[HSE06 on r2SCAN geometries] amorphous InGaZnO4 of low density (4.75 g/cm³), O atom (bonded to 1 Ga and 2 Zn; 3.27 Å from the defect) at an O vacancy holding two H (charge +2; as one H on metal and a hydroxyl; the missing O was bonded to 1 In, 1 Ga and 1 Zn; nearest metals Ga at 1.8 Å, In at 2.1 Å, Zn at 2.6 Å, Ga at 3.1 Å and Zn at 3.8 Å) (remark: such values missed their lab check; a learned potential made the glass): ¹⁷O C_Q = 5.07 MHz
[r²SCAN] amorphous In-Ga oxide (In:Ga = 1:5), O atom (bonded to 1 In and 2 Ga; 3.17 Å from the defect) at interstitial H (charge -1; as a hydroxyl; nearest metals Ga at 2.6 Å, Ga at 2.6 Å, In at 2.8 Å, Ga at 3.1 Å and Ga at 3.1 Å) (remark: such values missed their lab check; a learned potential made the glass; metals trap two of the electrons, and in HSE06 such forms are almost never as stable as charge +1): ¹⁷O C_Q = 4.71 MHz, quadrupolar asymmetry parameter η_Q = 0.35
[LAK on r2SCAN geometries] In-Ga-Zn oxide (amorphous, 2:1:1 metal atomic ratio), O atom (bonded to 3 In and 1 Ga; 2.74 Å from the defect) at an O vacancy holding two H (charge 0; as two H on metals; the missing O was bonded to 4 In; nearest metals In at 1.9 Å, In at 2.4 Å, In at 2.6 Å, In at 3.5 Å and In at 3.6 Å) (remark: such values missed their lab check; a learned potential made the glass; includes a lasting rearrangement of the glass; the sign means little, as η is near 1): ¹⁷O C_Q = 2.36 MHz
[LAK on r2SCAN geometries] non-crystalline In-Zn oxide of metal composition In:Zn = 1:2, O atom (neighbours Zn at 1.89 Å (which has 4 O), Zn at 1.89 Å (4 O), In at 2.03 Å (5 O); 2.69 Å from the defect) at an O vacancy holding one H (charge +1; as H on metal; the missing O was bonded to 1 In and 3 Zn; nearest metals Zn at 1.6 Å, Zn at 2.3 Å, In at 2.3 Å, Zn at 2.9 Å and Zn at 3.6 Å) (remark: such values missed their lab check; a learned potential made the glass; includes a lasting rearrangement of the glass): ¹⁷O C_Q = 5.03 MHz, quadrupolar asymmetry parameter η_Q = 0.26